Simulation summary

crystal  system  functional  remark  result
gaseous iPrNH2  name: isopropylamine  ωB97M-V//ωB97X-D3(BJ)  -  cation relaxation energy (E_relaxed − E_neutral geometry) -0.70 eV
gaseous Mo(C4H6)(CO)2  name: (butadiene)dicarbonylmolybdenum  ωB97M-V//ωB97X-D3(BJ)  a ground state's spin is unsure  cation relaxation energy (E_relaxed − E_neutral geometry) -0.31 eV
gaseous RhF2(OH)  name: difluoro(hydroxo)rhodium  ωB97M-V//ωB97X-D3(BJ)  a ground state's spin is unsure  cation relaxation energy (E_relaxed − E_neutral geometry) -0.35 eV
gaseous SnFBr3  name: tribromofluorotin  ωB97M-V//ωB97X-D3(BJ)  -  cation relaxation energy (E_relaxed − E_neutral geometry) -0.74 eV; change in anion energy upon geometry optimization from the neutral structure -1.10 eV
gaseous MoOS2  name: oxodisulfidomolybdenum  ωB97M-V//ωB97X-D3(BJ)  spin-contaminated  positive-ion energy change on relaxing from the neutral's geometry (ion undergoes rearrangement) -1.18 eV
gaseous GeMe(SiH3)  name: methyl(silyl)germanium  ωB97M-V//ωB97X-D3(BJ)  -  cation relaxation energy (E_relaxed − E_neutral geometry) -0.54 eV; change in anion energy upon geometry optimization from the neutral structure -0.14 eV
gaseous SiMe3(OCH2CF3)  name: trimethyl(2,2,2-trifluoroethoxy)silane  ωB97M-V//ωB97X-D3(BJ)  -  cation relaxation energy (E_relaxed − E_neutral geometry) -0.69 eV
gaseous SiI2  name: diiodosilylene  ωB97M-V//ωB97X-D3(BJ)  -  cation relaxation energy (E_relaxed − E_neutral geometry) -0.31 eV; change in anion energy upon geometry optimization from the neutral structure -0.27 eV
gaseous Al(vinyl)Cl  name: chloro(vinyl)aluminium  ωB97M-V//ωB97X-D3(BJ)  -  cation relaxation energy (E_relaxed − E_neutral geometry) -0.90 eV; change in anion energy upon geometry optimization from the neutral structure -0.49 eV
gaseous TeCl(OiPr)  name: chloro(isopropoxo)tellurium  ωB97M-V//ωB97X-D3(BJ)  the ion is at best metastable  cation relaxation energy (E_relaxed − E_neutral geometry) -0.26 eV
gaseous TeMe(SMe)  name: (methanethiolato)(methyl)tellurium  ωB97M-V//ωB97X-D3(BJ)  -  cation relaxation energy (E_relaxed − E_neutral geometry) -0.46 eV
gaseous MgCpH  name: (cyclopentadienyl)hydridomagnesium  ωB97M-V//ωB97X-D3(BJ)  -  cation relaxation energy (E_relaxed − E_neutral geometry) -0.39 eV
gaseous Hf(OtBu)2  name: bis(tert-butoxo)hafnium  ωB97M-V//ωB97X-D3(BJ)  -  cation relaxation energy (E_relaxed − E_neutral geometry) -0.38 eV
gaseous TeH(OEt)  name: ethoxohydridotellurium  ωB97M-V//ωB97X-D3(BJ)  -  cation relaxation energy (E_relaxed − E_neutral geometry) -0.35 eV
gaseous GaMe(PH3)  name: methyl(phosphine)gallium  ωB97M-V//ωB97X-D3(BJ)  -  cation relaxation energy (E_relaxed − E_neutral geometry) -0.46 eV
gaseous HfBr3  name: hafnium tribromide  ωB97M-V//ωB97X-D3(BJ)  -  cation relaxation energy (E_relaxed − E_neutral geometry) -0.21 eV; change in anion energy upon geometry optimization from the neutral structure -0.04 eV
gaseous Si(OMe)2(OtBu)  name: (tert-butoxo)dimethoxosilicon  ωB97M-V//ωB97X-D3(BJ)  -  cation relaxation energy (E_relaxed − E_neutral geometry) -1.61 eV; change in anion energy upon geometry optimization from the neutral structure -0.95 eV
gaseous AsCl  name: arsenic monochloride  ωB97M-V//ωB97X-D3(BJ)  -  cation relaxation energy (E_relaxed − E_neutral geometry) -0.13 eV; change in anion energy upon geometry optimization from the neutral structure -0.14 eV
gaseous Ti(vinyl)Cl3  name: trichloro(vinyl)titanium  ωB97M-V//ωB97X-D3(BJ)  -  positive-ion energy change on relaxing from the neutral's geometry (ion undergoes rearrangement) -1.82 eV; change in anion energy upon geometry optimization from the neutral structure -0.50 eV
gaseous Ir(C4H6)  name: (butadiene)iridium  ωB97M-V//ωB97X-D3(BJ)  -  cation relaxation energy (E_relaxed − E_neutral geometry) -0.25 eV; change in anion energy upon geometry optimization from the neutral structure -0.55 eV
gaseous TiFCl3  name: trichlorofluorotitanium  ωB97M-V//ωB97X-D3(BJ)  -  cation relaxation energy (E_relaxed − E_neutral geometry) -0.49 eV; change in anion energy upon geometry optimization from the neutral structure -0.63 eV
gaseous n-C4F9  name: nonafluorobutyl radical  ωB97M-V//ωB97X-D3(BJ)  -  cation relaxation energy (E_relaxed − E_neutral geometry) -1.33 eV; change in anion energy upon geometry optimization from the neutral structure -1.00 eV
gaseous Mo(CO)(PH3)  name: carbonyl(phosphine)molybdenum  ωB97M-V//ωB97X-D3(BJ)  a ground state's spin is unsure; the neutral has a lower form  cation relaxation energy (E_relaxed − E_neutral geometry) -0.77 eV
gaseous PHMe2  name: dimethylphosphine  ωB97M-V//ωB97X-D3(BJ)  -  cation relaxation energy (E_relaxed − E_neutral geometry) -0.70 eV
gaseous RuF2(CO)4  name: tetracarbonyldifluororuthenium  ωB97M-V//ωB97X-D3(BJ)  -  cation relaxation energy (E_relaxed − E_neutral geometry) -0.66 eV; E⁻(R_anion) − E⁻(R_neutral) for an anion made of weakly interacting fragments -0.91 eV
gaseous dmamp  name: 1-dimethylamino-2-methyl-2-propoxyl radical  ωB97M-V//ωB97X-D3(BJ)  -  positive-ion energy change on relaxing from the neutral's geometry (ion undergoes rearrangement) -3.35 eV; change in anion energy upon geometry optimization from the neutral structure -0.35 eV
gaseous CF3CH2OH  name: 2,2,2-trifluoroethanol  ωB97M-V//ωB97X-D3(BJ)  -  cation relaxation energy (E_relaxed − E_neutral geometry) -0.69 eV
gaseous OF2  name: oxygen difluoride  ωB97M-V//ωB97X-D3(BJ)  -  cation relaxation energy (E_relaxed − E_neutral geometry) -0.29 eV
gaseous SiCpCl2  name: dichloro(cyclopentadienyl)silicon  ωB97M-V//ωB97X-D3(BJ)  -  cation relaxation energy (E_relaxed − E_neutral geometry) -1.96 eV; change in anion energy upon geometry optimization from the neutral structure -1.06 eV
gaseous MgHCl  name: chlorohydridomagnesium  ωB97M-V//ωB97X-D3(BJ)  -  cation relaxation energy (E_relaxed − E_neutral geometry) -0.46 eV
gaseous SI2  name: sulfur diiodide  ωB97M-V//ωB97X-D3(BJ)  -  cation relaxation energy (E_relaxed − E_neutral geometry) -0.05 eV; change in anion energy upon geometry optimization from the neutral structure -0.88 eV
gaseous YBr3  name: yttrium tribromide  ωB97M-V//ωB97X-D3(BJ)  -  cation relaxation energy (E_relaxed − E_neutral geometry) -0.86 eV; change in anion energy upon geometry optimization from the neutral structure -0.13 eV